a single Co adatom on bare InP(110); r²SCAN+rVV10 (remark: this method missed its lab check on barriers; the adatom is only metastable, as it can enter the surface; the adatom is metastable, as it's lower once it enters or rearranges the surface; it may sink or react before it hops; it lies within the top layers, so is no ordinary adatom; assumes that the spin changes freely along the path); adatom migration barrier for hopping in the most favourable direction 0.323 eV; second-lowest directional hopping barrier for surface diffusion 1.076 eV
amorphous InGaZnO$_{4}$ surface with 6.9 OH groups per nm², band of the Ga-O stretch of OH bonded to Ga and Hf (mixed with the Hf-O stretch of OH bonded to Ga and Hf; one mode per cell) at the reacting site after the step O-HfCl3* + H2O → O-HfCl2(OH)* + HCl (earlier: HfCl4 binds at O-H and loses Cl as HCl), 1.2 nm² per periodic cell; r²SCAN+rVV10 (remark: such values missed their lab check in r2SCAN+rVV10; one small patch, and a learned potential made the glass; other bonds also changed, which the equation doesn't show; the product may have lower forms; less sure, as it couples to atoms that were held); harmonic vibrational frequency 461 cm⁻¹; harmonic frequency of the deuterated isotopologue (D replacing H) 449 cm⁻¹